First-principles data

Crystal & System & Functional & Remark & Result \\
\hline
2×1-reconstructed Si(001), otherwise H-terminated & reaction SiH3* → SiH* + H2(g) (elimination from an adsorbed fragment; the group's H leaves with one of its own H atoms) at the two atoms of one dimer (Si-SiH3 and Si-H), in-plane supercell area 2.36 nm² & transition-state theory on HSE06-D3(BJ)//r2SCAN+rVV10 & not checked against measurements & log10 of the rate constant of crossing the barrier in s⁻¹ (400 °C) -2.2; log10 of the rate constant of crossing the barrier in s⁻¹ (600 °C) 1.4; log10 of the rate constant of crossing the barrier in s⁻¹ (800 °C) 3.6; log10 of the rate constant of crossing the barrier in s⁻¹ (1000 °C) 5.1 \\
2×1-reconstructed Si(001), otherwise H-terminated & reaction GeCl4(g) → GeCl3* + Cl* (dissociative adsorption) at neighbouring atoms of two dimers in one row (bare Ge and bare Ge), in-plane supercell area 2.36 nm² & transition-state theory on HSE06-D3(BJ)//r2SCAN+rVV10 & r2SCAN+rVV10 missed its lab check on barriers; a lower path may exist & log10 of the rate constant of crossing the barrier in s⁻¹ (from the adsorbed state, 800 °C) 11.4; log10 of the rate constant of crossing the barrier in s⁻¹ (from the adsorbed state, 1000 °C) 11.6 \\
amorphous SiO2 with a surface OH concentration of 4.1 per nm² & reaction O-SiH3* + H2O → O-SiH2(OH)* + H2 (co-reactant's ligand exchange; following O-H* + SiH3(NiPr2) → O-SiH3* + HNiPr2; the grafted Si is bonded to one O of the surface), in-plane supercell area 1.45 nm² & transition-state theory on RPBE//r2SCAN+rVV10 & r2SCAN+rVV10 missed its lab check on barriers; one patch of a glass that a learned potential made & log10 of the rate constant of crossing the barrier in s⁻¹ (from the adsorbed state, 300 °C) -1.8; log10 of the rate constant of crossing the barrier in s⁻¹ (from the adsorbed state, 400 °C) -0.1 \\